First-principles data

r²SCAN on r²SCAN+rVV10 geometries predicts that one H2O molecule in Si30B8O72 model of borosilicate glass with four B for every 15 Si (at one supercell's bottleneck, with a closest H–O contact of 1.78 Å and its centre 2.09 Å from the nearest atom of the empty host) (remark: not checked against measurements; the glass is a bond-switching model; what the saddle joins is unconfirmed; the barrier is only a lower bound for its path; a lower path may be missing) has an ETS − E_gas for permeation (TS: highest point of the easiest path through the glass, gas: free-gas reference state) of 0.32 eV and a migration energy Em (deepest site to the peak of the lowest-barrier path across the glass) of 0.69 eV.

r²SCAN+rVV10 gives the band of the O-H stretch of weakly hydrogen-bonded OH bonded to Si (one mode per cell) at the reacting site before the step O-H* + O-Ru(EtCp)* → (O)2Ru* + EtCpH (earlier: Ru(EtCp)(dmpd) binds at O-H and loses dmpd as Hdmpd; dmpd = 2,4-dimethylpentadienyl) on amorphous SiO2 surface with 4.1 OH groups per nm² (A_cell = 1.5 nm²) (remark: such values missed their lab check in r2SCAN+rVV10; one small patch, and a learned potential made the glass; rough for a hydrogen-bonded group) a fundamental frequency in the Morse oscillator model of 3554 cm-1.